Computed values

Sn2SeSO8, 2D sheet by SCAN (remark: doubtful: it includes the strain energy of another functional's geometry) -> mixing energy relative to isostructural SnSO4 and SnSeO4 sheets 2.437 meV per atom